First-principles data

[transition-state theory on optB88-vdW//r²SCAN+rVV10] unpassivated (010)-oriented NiSi (Pnma axes, with b the smallest lattice constant), MoO2Cl2 adsorbed on a full inhibitor layer of (dimethylamino)trimethylsilane (bound by SiMe3(NMe2) → SiC5H14N* + ½ H2; 0.9 per nm²), 1.13 nm² supercell, gas pressure 10 Pa (remark: not checked against measurements; the slab has a lower form; with estimated vibrations): log10 of the equilibrium fractional coverage by the intact molecule, ignoring reactions (400 °C) = 0.0
[transition-state theory on HSE06-D3(BJ)//r²SCAN+rVV10] SiC (4H polytype, (0001) surface, one H bound to each top Si), MoF6 adsorbed, 0.98 nm² supercell, gas pressure 10 Pa (remark: not checked against measurements; an electron probably moves on adsorption; on the hexagonally stacked one of this polytype's two terraces): log10 of the equilibrium fractional coverage by the intact molecule, ignoring reactions (250 °C) = -9.0
[transition-state theory on r²SCAN+rVV10] non-crystalline HfO₂ with 6.7 surface OH groups per square nanometer, tetrakis(dimethylamido)hafnium adsorbed on a full inhibitor layer of 1-octanethiol (bound by OctSH + OH* → C8H17S* + H2O; 4.2 per nm²), less one molecule per cell,, 1.19 nm² supercell, gas pressure 10 Pa (remark: not checked against measurements; one patch of a glass that a learned potential made; with estimated vibrations): log10 of the equilibrium fractional coverage by the intact molecule, ignoring reactions (250 °C) = -9.1
[transition-state theory on r²SCAN+rVV10] bare (110) face of tungsten, HfCl4 adsorbed on a full inhibitor layer of (tert-butyl)(dimethylamino)dimethylsilane (bound by SiMe2(tBu)(NMe2) → SiC8H20N* + ½ H2; 2.0 per nm²), 1.48 nm² supercell, gas pressure 10 Pa (remark: not checked against measurements; it binds more strongly between the inhibitors; rates may be too high at low temperature; with estimated vibrations): log10 of the equilibrium fractional coverage by the intact molecule, ignoring reactions (250 °C) = -8.8